r²SCAN+rVV10 predicts that an iridium substitutional on aluminum (IrAl) in cubic In3AlAs4 (P-43m, No. 215) (alloy with ordered site occupancies) (remark: the spin is unsure) has a number of unpaired electrons in the +2 charge state of 0.0, a number of unpaired electrons in the +1 charge state of 1 and an on-site magnetic moment of Ir in the +1 charge state, integrated over the PAW sphere of 0.35 Bohr magnetons.
PBEsol on HSE06 geometries predicts that P on C's site next to vanadium (V, which isn't a vacancy) on Si's site in 4H-SiC (P63mc) (4H polytype, charge 0, spin 1, on the quasi-cubic site of C and the quasi-cubic site of Si, about C3v symmetry, nucleus: Si with 4 C at 1.84 to 1.90 Å, 3.17 Å from the atom with the most spin, mean of 6 alike) has an atomic spin population (Voronoi partitioning) of 0.009 electrons.